{"compound": "Cl-for-NH₂ exchanged GaN(101̄0) at 6.1 per nm², with one NH₂ on each top Ga and one H on each top N before the exchange", "system": "removal of one surface atom as GaCl3(g), cell area 0.99 nm²", "method": "r²SCAN+rVV10", "remark": "not checked against measurements; an upper bound", "ΔE_removal at the most favorable site found, with any ligands drawn from the surface [eV]": 6.16}
{"compound": "rearranged form of fluorinated α-Al2O3(1-102), with terminal F and bridging F, after replacing 1.6 O per nm² by 2 F each", "system": "removal of one surface atom as AlF3(g), cell area 1.22 nm²", "method": "r²SCAN+rVV10", "remark": "not checked against measurements; a rebuilt layer, which a real surface needn't reach; an upper bound", "ΔE_removal at the most favorable site found, with any ligands drawn from the surface [eV]": 3.26}
{"compound": "initially bare 4H-SiC(112̄0) slab + 18.6 F nm⁻²", "system": "removal of one surface atom as SiF3(g), cell area 1.07 nm²", "method": "rev-vdW-DF2//r²SCAN+rVV10", "remark": "not checked against measurements; a rebuilt layer, which a real surface needn't reach; an upper bound", "ΔE_removal at the most favorable site found, with any ligands drawn from the surface [eV]": 3.33}
{"compound": "W(110)-(2×1)-O (0.5 ML, threefold hollow sites) after adsorption of 7.1 Cl atoms/nm²", "system": "removal of one surface atom as W(g), cell area 1.13 nm²", "method": "r²SCAN+rVV10", "remark": "not checked against measurements; a rebuilt layer, which a real surface needn't reach; an upper bound", "ΔE_removal at the most favorable site found, with any ligands drawn from the surface [eV]": 9.31}
{"compound": "Cl-exchanged Ge(110):H (one H per top Ge atom) with 4.4 H per nm² converted to Cl", "system": "removal of one surface atom as GeCl4(g), cell area 1.36 nm²", "method": "RPBE//r²SCAN+rVV10", "remark": "not checked against measurements; an upper bound", "ΔE_removal at the most favorable site found, with any ligands drawn from the surface [eV]": 2.94}
{"compound": "bare 2×2-reconstructed Si(111) containing adatoms and rest atoms, following bromine adsorption to 1.3 × 10¹⁴ cm⁻²", "system": "removal of one surface atom as SiBr(g), cell area 1.53 nm²", "method": "r²SCAN+rVV10", "remark": "not checked against measurements; an upper bound", "ΔE_removal at the most favorable site found, with any ligands drawn from the surface [eV]": 6.11}
{"compound": "diamond(100)-(2×1), with one H on each dimer atom, after replacing 1.0 H per nm² by F", "system": "removal of one surface atom as CF(g), cell area 1.01 nm²", "method": "r²SCAN+rVV10", "remark": "not checked against measurements; an upper bound", "ΔE_removal at the most favorable site found, with any ligands drawn from the surface [eV]": 9.15}
{"compound": "rearranged configuration of clean monoclinic ZrO₂(001) after HF adsorption at 11.2 molecules/nm²", "system": "removal of one surface atom as H2O(g), cell area 1.07 nm²", "method": "rev-vdW-DF2//r²SCAN+rVV10", "remark": "not checked against measurements; a rebuilt layer, which a real surface needn't reach; an upper bound", "ΔE_removal at the most favorable site found, with any ligands drawn from the surface [eV]": 0.84}
{"compound": "rearranged form of hydroxylated tetragonal SrTiO3(001), SrO-ended, with OH that bridge two Sr and lattice OH, after replacing 6.6 OH per nm² by Cl", "system": "removal of one surface atom as TiCl4(g), 1.21 nm² cell", "method": "rev-vdW-DF2//r²SCAN+rVV10", "remark": "not checked against measurements; a rebuilt layer, which a real surface needn't reach; an upper bound", "ΔE_removal at the most favorable site found, with any ligands drawn from the surface [eV]": 7.71}
{"compound": "initially bare ZrN(100), after adsorbing 7.2 F per nm²", "system": "removal of one surface atom as ZrF4(g), 0.84 nm² cell", "method": "rev-vdW-DF2//r²SCAN+rVV10", "remark": "not checked against measurements; an upper bound", "ΔE_removal at the most favorable site found, with any ligands drawn from the surface [eV]": 3.94}
{"compound": "amorphous Si₃N₄ with NH₂ and NH (rearranged, 1.7 HCl adsorbed per nm²)", "system": "removal of one surface atom as NH3(g), cell area 1.16 nm²", "method": "RPBE//r²SCAN+rVV10", "remark": "not checked against measurements; a rebuilt layer, which a real surface needn't reach; an upper bound; one patch of a glass that a learned potential made; the starting surface has a lower form", "ΔE_removal at the most favorable site found, with any ligands drawn from the surface [eV]": 1.05}
{"compound": "Rh(111) surface carrying 12.1 adsorbed oxygen atoms per nm², with no termination before adsorption", "system": "removal of one surface atom as Rh(g), cell area 0.75 nm²", "method": "rev-vdW-DF2//r²SCAN+rVV10", "remark": "not checked against measurements; a rebuilt layer, which a real surface needn't reach; an upper bound; its electronic state is in doubt; r2SCAN+rVV10's magnetism here may be an artefact", "ΔE_removal at the most favorable site found, with any ligands drawn from the surface [eV]": 7.15}